First-principles data

We ran DFT-r2SCAN on MgMnZn4 [F-43m, No. 216] and found that its unscreened Drude ħω_p is 3.80 eV, its lowest-energy plasmon is 12.76 eV, its −ε1/ε2 at 633 nm is 0.25, its solar absorptance at zero transmittance is 33 %, its visible light transmittance of a 10 nm film is 15 % and its interband ε2 averaged over 800–2500 nm is 60.

When TiTa4Fe5 [P4/mmm, No. 123] is calculated with DFT-r2SCAN, the unscreened Drude ħω_p is 4.69 eV, the lowest unscreened intraband plasma energy over electric-field directions is 4.37 eV, the lowest-energy plasmon is 20.88 eV, the solar absorptance at zero transmittance is 43 %, the visible light transmittance of a 10 nm film is 19 % and the width of the photon-energy range with hyperbolic dispersion is 0.00 eV.

When PtInAl [Pnma, No. 62] is calculated with DFT-r2SCAN, the unscreened Drude ħω_p is 5.50 eV, the lowest unscreened intraband plasma energy over electric-field directions is 4.98 eV, the lowest-energy plasmon is 15.20 eV, the −ε1/ε2 at 633 nm is 0.45, the solar absorptance at zero transmittance is 32 % and the visible light transmittance of a 10 nm film is 26 %.

We ran DFT-r2SCAN on BaIr2As2 [C2/c] and found that its unscreened Drude ħω_p is 2.22 eV, its lowest unscreened intraband plasma energy over electric-field directions is 1.86 eV, its lowest-energy plasmon is 12.67 eV, its solar absorptance at zero transmittance is 53 %, its visible light transmittance of a 10 nm film is 35 % and its width of the photon-energy range with hyperbolic dispersion is 0.00 eV.

When Sc2CoRu [Fm-3m, No. 225] is calculated with DFT-r2SCAN, the unscreened Drude ħω_p is 4.02 eV, the lowest unscreened intraband plasma energy over electric-field directions is 3.92 eV, the lowest-energy plasmon is 11.48 eV, the solar absorptance at zero transmittance is 45 %, the visible light transmittance of a 10 nm film is 31 % and the interband ε2 averaged over 800–2500 nm is 32.

When Hf2NiPd [C2/m, No. 12] is calculated with DFT-r2SCAN, the unscreened Drude ħω_p is 3.15 eV, the lowest unscreened intraband plasma energy over electric-field directions is 2.40 eV, the lowest-energy plasmon is 14.29 eV, the −ε1/ε2 at 633 nm is 0.08, the solar absorptance at zero transmittance is 42 % and the visible light transmittance of a 10 nm film is 28 %.

We ran DFT-r2SCAN on MgAgZnGa2 [Cmcm] and found that its unscreened Drude ħω_p is 6.73 eV, its lowest unscreened intraband plasma energy over electric-field directions is 5.61 eV, its lowest-energy plasmon is 12.59 eV, its −ε1/ε2 at 633 nm is 1.1, its solar absorptance at zero transmittance is 19 % and its visible light transmittance of a 10 nm film is 16 %.

When DyPd2Ge2 [I4/mmm, No. 139] is calculated with DFT-r2SCAN, the unscreened Drude ħω_p is 5.52 eV, the lowest unscreened intraband plasma energy over electric-field directions is 4.65 eV, the lowest-energy plasmon is 14.95 eV, the −ε1/ε2 at 633 nm is 0.42, the solar absorptance at zero transmittance is 41 % and the visible light transmittance of a 10 nm film is 45 %.

We ran DFT-r2SCAN on YRu2RhC [P4/mmm, No. 123] and found that its unscreened Drude ħω_p is 4.48 eV, its lowest unscreened intraband plasma energy over electric-field directions is 3.97 eV, its lowest-energy plasmon is 8.01 eV, its solar absorptance at zero transmittance is 48 %, its visible light transmittance of a 10 nm film is 21 % and its width of the photon-energy range with hyperbolic dispersion is 0.00 eV.

When YCu11Si [C2/m, No. 12] is calculated with DFT-r2SCAN, the unscreened Drude ħω_p is 4.90 eV, the lowest unscreened intraband plasma energy over electric-field directions is 4.42 eV, the lowest-energy plasmon is 13.13 eV, the −ε1/ε2 at 633 nm is 0.85, the solar absorptance at zero transmittance is 29 % and the visible light transmittance of a 10 nm film is 29 %.

When Nb4Rh3Ir [Pmmm, No. 47] is calculated with DFT-r2SCAN, the unscreened Drude ħω_p is 7.08 eV, the lowest unscreened intraband plasma energy over electric-field directions is 6.38 eV, the lowest-energy plasmon is 10.10 eV, the solar absorptance at zero transmittance is 34 %, the visible light transmittance of a 10 nm film is 12 % and the width of the photon-energy range with hyperbolic dispersion is 0.00 eV.

We ran DFT-r2SCAN on HfZn2Ga2 [Cmcm, No. 63] and found that its unscreened Drude ħω_p is 5.27 eV, its lowest unscreened intraband plasma energy over electric-field directions is 3.43 eV, its lowest-energy plasmon is 14.40 eV, its solar absorptance at zero transmittance is 39 %, its visible light transmittance of a 10 nm film is 19 % and its width of the photon-energy range with hyperbolic dispersion is 0.00 eV.